When COOH* → COH* + O* on Rh(100) is calculated with rev-vdW-DF2, the d(O–C) at the transition state for the bond being cleaved is 1.97 angstrom, the magnitude of the TS imaginary frequency with the slab atoms held fixed is 462 cm-1, the total net Bader charge of the adsorbed species in the TS geometry is -0.68 e and the ZPVE correction to the forward barrier height is -0.07 eV.